- gaseous Sn(SMe)4, name: tetrakis(methanethiolato)tin: ωB97X-D3(BJ) central atom–ligand distance d(Sn–S) 2.364 Å, min ∠S-Sn-S 107 °, largest sulfur–tin–sulfur bond angle 111 °
- gaseous Sn(SH)2, name: bis(sulfanyl)tin: ωB97X-D3(BJ) central atom–ligand distance d(Sn–S) 2.400 Å, angle between two Sn–S bonds 92 °